Crystal & System & Method & Theoretical smallest direct gap [eV] & lab value \\
\hline
CuPt-ordered In₀.₅Ga₀.₅P & ε_biax = +2% in the (101̄0) plane & DFT (PBEsol) & 0.402 & unstrained In0.5Ga0.5P (CuPt-ordered, R3m): band gap 1.8 eV (298 K, spontaneously ordered sample, approximate value) \\